DFT results

1. fluorite-type PtIn2, cell and coordinates from the r²SCAN meta-GGA: HSE06 + Boltzmann transport with a constant relaxation time (remark: the same calculation in r2SCAN missed its lab check on Hall coefficients for a constant mean free path) ordinary low-field Hall coefficient RH at 295 K (negative for electrons) 1.27 ×10⁻¹⁰ m³/C